amorphous InGaZnO_x (In/Ga/Zn molar ratio 1/1/4), O atom (neighbours Ga at 1.82 Å (which has 4 O), Zn at 1.98 Å (4 O), Zn at 1.99 Å (4 O); 2.93 Å from the defect) at an O vacancy with one H 3.8 Å away (charge -1; as H on metal; the missing O was bonded to 1 In, 1 Ga and 2 Zn; the metals nearest to the vacant site are Zn at 1.6 Å, In at 1.6 Å, Zn at 2.1 Å, Zn at 2.4 Å and Ga at 2.9 Å)
functional: LAK on r2SCAN geometries
remark: such values missed their lab check; a learned potential made the glass; it may ionize in a larger cell; metals trap two of the electrons, and in HSE06 such forms are almost never as stable as charge +1; the sign means little, as η is near 1
NQCC C_Q for ¹⁷O: -3.37 MHz
EFG asymmetry parameter η: 0.94

(101)-oriented alpha-cristobalite SiO2 with 4.9 Q3 Si-OH surface sites per nm², band of the scissor of CH2 bonded to two C (mixed with the bend of CH bonded to two C and Ru; 2 modes per cell) at the reacting site after the step Ru(chd)(CO)3 → Ru(chd)(CO)2* + CO (chd = 1,3-cyclohexadiene), cell covering 1.6 square nanometres
functional: r2SCAN+rVV10
remark: such values missed their lab check in r2SCAN+rVV10; the product may have lower forms
harmonic vibrational frequency (intensity-weighted average): 1480 cm-1
harmonic vibrational frequency upon H-to-D isotopic substitution: 1084 cm-1

beta-Si3N4 [P63/m], P on Si's site, charge -3, P relaxed off the site, like an interstitial beside a vacancy, no free-carrier scattering, 1e20 defects/cm³
functional: r2SCAN + T-matrix and Boltzmann transport
remark: this method missed its lab check on dopants that give free carriers; the defect's scattering is probably a little low; may not be converged in the phonon mesh; this method makes the pure crystal's conductivity far too high
phonon thermal conductivity normal to the c-axis at 300 K: 70.1 W/(m K)
κ_ph(300 K) along c: 112 W/(m K)

an O vacancy near the interface of HfO2/SiO2 on Si(001) (model 2), 1.0 Å into the amorphous SiO2 from interface 3, the second interface of SiO2 with HfO2, at a site bonded to 2 Si
functional: TASK
remark: one site in one model; one charge is only metastable; not converged with the cell's size; the same calculation in HSE06 missed its lab check
ε(+2/+1) − E_VBM, Si: -0.06 eV
ε(+2/0) − E_VBM, Si: -0.60 eV